DFT-r2SCAN gives Nb substituting for Zr in ZrWCO (space group R3m) (1 in 7) (remark: doubtful: it includes the strain energy of another functional's geometry) a substitution energy of 1.04 eV.
HSE06@PBE predicts that the (11-20) surface plane of AgHF2 (silver hydrogen fluoride) (space group R-3m) (7.4 Å film) has an ionization potential of 7.63 eV.
DFT (LDA) gives a neutral Ga vacancy in GaAlNAs (space group R3m) (28-atom cell) a density of states within about 0.4 eV of the Fermi level of 0.127 states/eV per atom.
DFT-PBEsol gives HgP4(010) surface (space group P21/c) (10.4 Å film) an ionization potential of 4.95 eV.
PET-OMat-S+D3(BJ) (machine-learned potential) gives a neutral S vacancy defect (VS) (site 4 of 4) in WMo3S8 (space group Pmm2) (24-atom cell, from the pure elements) a formation energy of 3.46 eV.
DFT-r2SCAN predicts that BaCaHf2O6 (space group I-42m) has a density of 7.683 g/cm³, a mean distance to the nearest neighbour of 2.185 Å, a lattice constant a of 5.731 Å, a lattice constant c of 8.296 Å and a mean distance from Hf to its 6 nearest neighbours of 2.076 Å.
DFT-PBEsol predicts that zincblende SiGe(110) surface (7.8 Å film, hydrogen-capped) has an ionization potential of 4.54 eV.
DFT-PBE gives KMgAs(100) surface (space group P4/nmm) (11.4 Å film) a surface energy of 0.51 J/m².
DFT-PBEsol predicts that the (100) surface of CaNi2P2 (space group I4/mmm) (7.7 Å film) has a work function of 3.94 eV.
DFT (LDA) predicts that a Ga-for-Ge substitution (GaGe) in Sn7Ge (space group P-43m) (1 in 4) (remark: doubtful) has a substitution energy of -0.11 eV.
vdW-DF-C09 predicts that Ga5AlN6(10-10) surface (space group P31m) (9.5 Å film) has a calculated smallest direct gap of 2.112 eV.
DFT-PBE gives the (010) surface of TiMoAl6 (space group C2/m) (5.7 Å film) a work function of 4.38 eV.